{"compound": "In-Ga-Zn oxide (amorphous, 3:1:1 metal atomic ratio)", "system": "Zn atom (neighbours O at 1.85, 1.86, 2.06 and 2.41 Å; nearest metal In at 2.87 Å; 2.63 Å from the defect) at an O vacancy (charge +2; the missing O was bonded to 2 In and 2 Zn; nearest metals Zn at 2.2 Å, In at 2.5 Å, Zn at 2.6 Å, In at 2.7 Å and Zn at 3.6 Å)", "method": "HSE06 on r2SCAN geometries", "remark": "such values missed their lab check; a learned potential made the glass; the sign means little, as η is near 1", "⁶⁷Zn quadrupolar coupling constant C_Q [MHz]": -47.5, "quadrupolar asymmetry parameter η_Q": 0.91}